Q: What does r²SCAN+rVV10 give for the reaction Si2Cl6 → Si2Cl5* + Cl* at a full inhibitor layer of aniline (bound by aniline → C6H6N* + ½ H2; 5.4 per nm²), less one molecule per cell, on Cu (111), bare (1.48 nm² supercell) (remark: not checked against measurements; the inhibitors move aside, over an unknown barrier)?
A: The reaction energy (from the separated reactants to the adsorbed products) is 1.17 eV.

Q: What does transition-state theory on HSE06-D3(BJ)//r²SCAN+rVV10 give for the reaction O-H* + MoO2Cl2 → O-MoO2Cl* + HCl at a full inhibitor layer of butylsilane (bound by SiH3(nBu) + H* → SiC4H11* + H2; 2.7 per nm²), less one molecule per cell, on a-Al2O3 with an OH site density of 7.2 sites/nm² (in-plane cell area 1.11 nm², pressure of the gas 10 Pa) (remark: not checked against measurements; a higher saddle may lie on the way; an unconfirmed saddle; one patch of a glass that a learned potential made; the slab has a lower form; with estimated vibrations)?
A: The Arrhenius activation energy of the reaction from the adsorbed state (400 °C) is 0.50 eV, the log10 of the rate constant of the reaction from the adsorbed state in s⁻¹ (400 °C) is 9.5, the log10 of the reverse rate constant in s⁻¹ (400 °C) is 11.9 and the log10 of the reaction probability per collision (400 °C) is -1.9.

Task: estimate the transition-state theory on optB88-vdW//r²SCAN+rVV10 result for TiBr4 adsorbed on a full inhibitor layer of (dimethylamino)trimethylsilane (bound by SiMe3(NMe2) → SiC5H14N* + ½ H2; 1.9 per nm²), less one molecule per cell, on Ru (0001), bare (1.57 nm² supercell) (remark: not checked against measurements; with estimated vibrations).
Answer: Arrhenius activation energy of molecular desorption (400 °C) 3.72 eV, log10 of the rate constant of molecular desorption in s⁻¹ (250 °C) -18.3, log10 of the rate constant of molecular desorption in s⁻¹ (400 °C) -10.3 and log10 of the rate constant of molecular desorption in s⁻¹ (550 °C) -5.2

Q: What does optB88-vdW//r²SCAN+rVV10 give for the reaction O-H* + Ru(dmbd)(CO)3 → O-Ru(CO)3(dmbd·H)* (Ru(dmbd)(CO)3 = tricarbonyl(2,3-dimethylbutadiene)ruthenium) on hydroxylated monoclinic HfO2(-111) slab with a terminal OH density of 2.3 nm⁻² and a bridging OH density of 2.3 nm⁻² (1.31 nm² supercell) (remark: r2SCAN+rVV10 missed its lab check on barriers; a lower path may exist)?
A: The activation barrier (from the adsorbed state) is 1.74 eV and the transition-state energy (relative to the separated reactants) is 0.65 eV.

Q: What does transition-state theory on optB88-vdW//r²SCAN+rVV10 give for tetrakis(dimethylamido)hafnium adsorbed on a full inhibitor layer of tris(dimethylamino)(methyl)silane (bound by SiMe(NMe2)3 → SiC5H15N2* + C2H6N*; 1.3 per nm²) on W (110), bare (1.48 nm² supercell) (remark: not checked against measurements; the inhibitors move aside, over an unknown barrier; with estimated vibrations)?
A: The Arrhenius activation energy of molecular desorption (250 °C) is 0.97 eV, the log10 of the rate constant of molecular desorption in s⁻¹ (150 °C) is 7.5, the log10 of the rate constant of molecular desorption in s⁻¹ (250 °C) is 9.8 and the log10 of the rate constant of molecular desorption in s⁻¹ (350 °C) is 11.3.

Task: estimate the r²SCAN+rVV10 result for tricarbonyl(2,3-dimethylbutadiene)ruthenium adsorbed on TiN(111) surface with 1 ML of F at the lattice positions of the next N layer (0.93 nm² supercell).
Answer: change in the cell's dipole moment on adsorption (positive if its positive end points outward) -0.02 e Å, change in work function on adsorption 0.03 eV, zero-point correction to the adsorption energy 0.01 eV and harmonic entropy of adsorption (250 °C, 1 bar) -188 J/(mol K)

Task: estimate the transition-state theory on optB88-vdW//r²SCAN+rVV10 result for the reaction MoO2Cl2 → MoOCl2* + O* at a full inhibitor layer of octylphosphonic acid (bound by OctPO3H2 → PC8H18O3* + ½ H2; 5.9 per nm²) on Mo (110), bare (in-plane cell area 1.54 nm², pressure of the gas 10 Pa) (remark: not checked against measurements; a structure isn't fully relaxed; from a constrained structure, not a true saddle; the inhibitors move aside, over an unknown barrier; with estimated vibrations).
Answer: Arrhenius activation energy of the reaction from the adsorbed state (400 °C) 4.57 eV, log10 of the rate constant of the reaction from the adsorbed state in s⁻¹ (400 °C) -22.7 and log10 of the reaction probability per collision (400 °C) -35.4

Q: What does transition-state theory on optB88-vdW//r²SCAN+rVV10 (no better than guessing on published processes) give for the initial uptake of bis(ethylcyclopentadienyl)ruthenium with no inhibitor on Ru(0001) (clean) vs. a-Al2O3 (7.2 F per nm²) (under 10 Pa of precursor) (remark: r2SCAN+rVV10 missed its lab check on sticking probabilities; first steps on ideal surfaces, not a film's selectivity; one patch of a glass that a learned potential made; the limits are for a further step that takes 1 s or no time; the slab has a lower form; this approach missed its lab check on selectivity; uptake on Ru(0001) may be too high; uptake on fluorinated Al2O3 may be too low)?
A: The lower limit of log10 of the uptake rate on Ru(0001) over that on fluorinated Al2O3 (150 °C) is 0.0, the lower limit of log10 of the uptake rate on Ru(0001) over that on fluorinated Al2O3 (250 °C) is 24.1, the lower limit of log10 of the uptake rate on Ru(0001) over that on fluorinated Al2O3 (350 °C) is 21.0, the upper limit of log10 of the uptake rate on Ru(0001) over that on fluorinated Al2O3 (150 °C) is 37.8, the upper limit of log10 of the uptake rate on Ru(0001) over that on fluorinated Al2O3 (250 °C) is 34.0 and the upper limit of log10 of the uptake rate on Ru(0001) over that on fluorinated Al2O3 (350 °C) is 31.4.

Task: estimate the transition-state theory on HSE06-D3(BJ)//r²SCAN+rVV10 result for the reaction Mo(NtBu)2(NMe2)* + H2 → MoH(NtBu)(NHtBu)(NMe2)* on hydroxylated monoclinic ZrO2(-111), with 4.5 bridging OH per nm², carrying the product of O-H* + Mo(NtBu)2(NMe2)2 → O-Mo(NtBu)2(NMe2)* + HNMe2 (in-plane cell area 1.33 nm², pressure of the gas 10 Pa) (remark: not checked against measurements; the product can fall back, so it assumes a further step that takes 1 s; with estimated vibrations).
Answer: log10 of the net rate per site in s⁻¹, ignoring competing reactions (150 °C) -16.9, log10 of the net rate per site in s⁻¹, ignoring competing reactions (250 °C) -13.8, log10 of the net rate per site in s⁻¹, ignoring competing reactions (350 °C) -13.3 and log10 of the net rate per site in s⁻¹, ignoring competing reactions (450 °C) -13.1

Task: estimate the optB88-vdW//r²SCAN+rVV10 result for the reaction Co(C5H5)* + H2 → CoH(C5H5)* + H* (with that H on an atom that held the fragment) on methylated amorphous SiO2 (a model of SiOCH), with 2.8 Si-CH3 and 1.4 OH per nm², carrying the product of O-H* + CoCp2 → O-Co(C5H5)* + CpH (1.45 nm² cell) (remark: not checked against measurements; one patch of a glass that a learned potential made; the precursor's own reaction is doubtful; the slab may have a lower form).
Answer: reaction energy (from the separated reactants to the adsorbed products, with the surface annealed) -0.03 eV

Q: What does rev-vdW-DF2//r²SCAN+rVV10 give for the reaction [C2H3O2]* + Ta(NMe2)5 → NMe2* + [C2H3O2]Ta(NMe2)4* (Ta(NMe2)5 = pentakis(dimethylamido)tantalum) at a full inhibitor layer of acetic acid (bound by AcOH → C2H3O2* + ½ H2; 5.2 per nm²), less one molecule per cell, on bare cubic TaN(100), distorted (1.54 nm² cell) (remark: not checked against measurements; its electronic state is in doubt; other bonds change too; the ideal slab's distortion is peculiar to this cell)?
A: The reaction energy (from the separated reactants to the adsorbed products) is 0.13 eV.

Task: estimate the transition-state theory on optB88-vdW//r²SCAN+rVV10 result for the reaction C3H9Si* + H2 → C3H10Si + H* at a full inhibitor layer of (dimethylamino)trimethylsilane (bound by SiMe3(NMe2) + H* → SiC3H9* + C2H7N; 2.8 per nm²) on Co native oxide surface model: wurtzite CoO(0001), 5.7 OH/nm², all bridging (in-plane cell area 1.40 nm², pressure of the gas 10 Pa) (remark: r2SCAN+rVV10 missed its lab check on layers' densities and losses; this method nearly closes the oxide's gap; with estimated vibrations).
Answer: log10 of the net rate per site in s⁻¹, ignoring competing reactions (150 °C) -15.2, log10 of the net rate per site in s⁻¹, ignoring competing reactions (250 °C) -11.7, log10 of the net rate per site in s⁻¹, ignoring competing reactions (350 °C) -9.3 and log10 of the net rate per site in s⁻¹, ignoring competing reactions (450 °C) -7.6